compound, system, theory, remark, result
non-crystalline In–Ga–Zn oxide with [In]:[Ga]:[Zn] = 2:2:1, "O atom (bonded to 1 In, 2 Ga and 1 Zn; 3.24 Å from the defect) at interstitial H (charge -1; as H on metal; nearest metals In at 1.9 Å, In at 2.0 Å, In at 2.8 Å, In at 3.1 Å and In at 3.4 Å)", HSE06 on r2SCAN geometries, such values missed their lab check; a learned potential made the glass; usually not the lowest form at this charge, ¹⁷O quadrupolar coupling constant C_Q 1.20 MHz
CH2NC adsorbed on Si-terminated CoSi2(111), -, RPBE//rev-vdW-DF2, the same calculation in rev-vdW-DF2 missed its lab check, "formation energy (gas-phase references: CH4, NH3, H2) 4.32 eV"
amorphous In2O3, "In atom (bonded to 6 O; 3.56 Å from the defect) at an O vacancy holding two H (charge +2; as one H on metal and a hydroxyl; the missing O was bonded to 4 In; nearest metals In at 1.9 Å, In at 2.2 Å, In at 2.3 Å, In at 2.5 Å and In at 3.7 Å)", DFT (r2SCAN), "not checked against measurements; a learned potential made the glass; without the cell's charged background, about 0.2 eV higher per unit of positive charge; with the core hole its sign may differ", initial-state In 1s core-level shift (CLS) from the mean In binding energy in the defect-free film 0.02 eV; defect-induced initial-state shift in the In 1s binding energy of the same atom 0.03 eV
the gas-phase dissociation Ir(hfac)(cod)⁻ → Ir(cod) + hfac⁻, "cod: 1,5-cyclooctadiene, hfac: hexafluoroacetylacetonato", ωB97M-V//ωB97X-D3(BJ), not checked against measurements, dissociation energy (T = 0 K) 3.19 eV